| compound | space group | case | functional | local magnetic moment of the topmost V atoms [Bohr magnetons] |
|---|---|---|---|---|
| VO (1 0 1) | Pmmn, #59 | outermost layer VO, subsurface VO | r2SCAN+U | 2.20 |